First-principles data

At the r2SCAN+rVV10 level, a neutral Sn atom on Ge's site in clean germanium (001) 2×1 surface under an equibiaxial in-plane strain of −3.0% (cell cross-section 1.20 nm² parallel to the surface) (remark: includes a rearrangement of the surface) shows an average Sn–host bond length, third atomic layer, beneath a dimer row of 2.79 angstrom and a mean Sn–host bond length in the fourth atomic layer (under a dimer row) of 2.57 angstrom.